TASK gives (V_O + H) near the interface of amorphous Al₂O₃ with overlying orthorhombic Hf₀.₅Zr₀.₅O₂(100) (within non-crystalline Al₂O₃, 0.0 Å from interface no. 1) (remark: one site in one model; the same calculation in HSE06 missed its lab check) a transition level above valence band of orthorhombic Hf0.5Zr0.5O2 (+1/-1) of 4.69 eV.
HSE gives oxygen interstitial near the interface between orthorhombic Hf₀.₅Zr₀.₅O₂(100) and amorphous SiO₂ (3.0 Å into the orthorhombic Hf0.5Zr0.5O2 from interface 2, bonded to 1 Hf + 2 Zr at charge +1, bonded to 1 Hf + 2 Zr at charge -2) (remark: one site in one model; includes a wider rearrangement of the stack; the defect moves or rebonds away from this site; its depth differs with its charge; this method missed its lab check) a transition level above valence band of orthorhombic Hf0.5Zr0.5O2 (+1/0) of 1.43 eV, a transition level below conduction band of orthorhombic Hf0.5Zr0.5O2 (+1/0) of 4.13 eV, a transition level above valence band of amorphous SiO2 (+1/0) of 1.82 eV and a transition level below conduction band of amorphous SiO2 (+1/0) of 5.65 eV.